Q: What does LAK on r2SCAN geometries give for an O atom (bonded to 1 In, 1 Ga and 2 Zn; to 1 In, 1 Ga and 1 Zn without the defect; 3.87 Å from the defect) at an O vacancy (charge +2; the missing O was bonded to 2 Ga and 2 Zn; nearest metals Ga at 2.1 Å, Zn at 2.2 Å, Zn at 2.3 Å, Ga at 2.3 Å and In at 3.4 Å) in amorphous InGaZnO4 (cooled at 3 K/ps) (remark: such values missed their lab check; a learned potential made the glass; the sign means little, as η is near 1)?
A: The NQCC C_Q for ¹⁷O is -2.82 MHz.

Task: estimate the rev-vdW-DF2 result for the reaction cyclo[C(CH2CH3)(SiH)CHCHCHCH]* → cyclo[C(CH2CH3)(Si)CHCHCHCH]* + H* on Ni/Si-terminated NiSi(111).
Answer: d_TS(Si-H), breaking bond 1.99 Å, ν_imag of the transition state (magnitude, slab frozen) 651 cm⁻¹, Bader charge on the adsorbate in the transition state (net) -1.30 e and zero-point energy correction to the forward activation energy -0.11 eV

Task: estimate the r2SCAN + Landauer transport result for the Σ55 (756)[11-2] symmetric tilt grain boundary in fcc Ir (remark: this method missed its lab check).
Answer: specific resistance 0.464 fΩ m², R̄ 47.1 % and areal Landauer conductance 1.014 ×10¹⁵ S/m²

Q: What does transition-state theory on r2SCAN+rVV10 give for the reaction O-H* + Hf(NMe2)4 → O-Hf(NMe2)3* + HNMe2 (Hf(NMe2)4 = tetrakis(dimethylamido)hafnium) at a full inhibitor layer of (dimethylamino)trimethylsilane (bound by SiMe3(NMe2) + H* → SiC3H9* + C2H7N; 2.5 per nm²) on amorphous HfO₂ with 6.7 OH/nm² (1.19 nm² cell, gas at 10 Pa) (remark: not checked against measurements; a surface atom is drawn up, over an unknown barrier; one patch of a glass that a learned potential made; the top may be a constrained point on the way into the layer; with estimated vibrations)?
A: The log10 of the net rate per site in s⁻¹ at 150 °C, ignoring competing reactions is -14.2, the log10 of the net rate per site in s⁻¹ at 250 °C, ignoring competing reactions is -12.6 and the log10 of the net rate per site in s⁻¹ at 350 °C, ignoring competing reactions is -11.4.

Task: estimate the DFT-PBEsol result for HfO₂:(La,Ta) in the polar Pca2₁ phase, on 3.12% and 3.12% of cation sites respectively (stress-free, one quasi-random Hf30LaTaO64 cell, single domain, axis 1 the long one and 3 along the polarization as counted from fluorite) (remark: not checked against measurements).
Answer: stiffness coefficient C11 371 GPa, stiffness coefficient C22 391 GPa, stiffness coefficient C33 375 GPa, stiffness coefficient C23 132 GPa, stiffness coefficient C13 114 GPa and stiffness coefficient C12 148 GPa

Task: estimate the HSE06-D3(BJ)//r2SCAN+rVV10 result for methanethiol adsorbed on methyl-terminated amorphous SiO₂ with residual OH (2.8 Si-CH₃ and 1.4 OH per nm²), a model of SiOCH (1.45 nm² cell) (remark: not checked against measurements; one patch of a glass that a learned potential made; the slab may have a lower form).
Answer: E_ads of the molecule (negative = bound) -0.63 eV

Task: estimate the r2SCAN+rVV10 on rescaled r2SCAN geometries result for vacancy-trapped iodine in Rh (space group #225) (I next to 12 Rh, including the vacancy's formation, I taken from I2 gas) (remark: not checked against measurements).
Answer: solution energy without ZPE correction 2.25 eV and energy of solution corrected for zero-point vibrations using r2SCAN frequencies 2.27 eV

Task: estimate the rev-vdW-DF2//r2SCAN+rVV10 result for the removal of one surface atom as SiBr2(g) on H-terminated Si(100)-(2×1), one H per dimer atom, after substituting Br for 6.8 H per nm² (1.18 nm² cell) (remark: not checked against measurements; an upper bound).
Answer: minimum removal energy over the sites sampled, any ligands coming from the surface 4.81 eV

Q: What does r2SCAN+rVV10 give for the reaction Ru(C6H6)(chd) → Ru(chd)* + C6H6* (and then C6H6 leaves to the gas; Ru(C6H6)(chd) = (benzene)(1,3-cyclohexadiene)ruthenium) on clean TiN(100) (1.16 nm² cell) (remark: this method missed its lab check on barriers; a higher saddle may lie on the way; the adsorbed molecule has a nearly broken bond)?
A: The E_TS − E_IS, with the adsorbed state as initial state (IS) is 0.23 eV.

Task: estimate the rev-vdW-DF2 result for an ordered monolayer of the sulfonic acid C10H5F17O3S (R-SO3H → RSO3* + H*, R = 1H,1H,2H,2H-perfluorodecyl, H* on a surface anion) on clean Cu₂O(111) surface (1.61 molecules per nm², 1 per cell) (remark: this kind of calculation missed its lab check; a non-stoichiometric surface may be more stable; includes a rearrangement of the surface).
Answer: SAM thickness (uncoated surface's top atom to molecules' top atom, H atoms excluded) 8.8 Å

Task: estimate the RPBE on rescaled r2SCAN geometries result for N trapped at a vacancy of Al in Al3Sc (space group Pm-3m) (N next to 3 Al and 2 Sc, including the vacancy's formation, N taken from NH3 with release of H2, removed Al referred to the pure element) (remark: not checked against measurements).
Answer: solution energy without ZPE correction 1.41 eV and energy of solution corrected for zero-point vibrations using r2SCAN frequencies 1.00 eV

Task: estimate the transition-state theory on HSE06-D3(BJ)//r2SCAN+rVV10 result for the reaction N-H* + MoO2Cl2 → N-MoO2Cl* + HCl at a full inhibitor layer of butyltrihydroxysilane (bound by Si(nBu)(OH)3 + NH2* → SiC4H11O3* + NH3; 3.4 per nm²) on amorphous Si3N4 with 4.3 NH2 and 4.3 NH per nm² (1.16 nm² cell, gas at 10 Pa) (remark: not checked against measurements; an unconfirmed saddle; its edge-sharing tetrahedra may be unusually reactive; one patch of a glass that a learned potential made; other bonds change too; the separated products may be too high; the slab has a lower form; with estimated vibrations).
Answer: log10 of the net rate per site in s⁻¹ at 250 °C, ignoring competing reactions -16.1, log10 of the net rate per site in s⁻¹ at 400 °C, ignoring competing reactions -12.7 and log10 of the net rate per site in s⁻¹ at 550 °C, ignoring competing reactions -10.5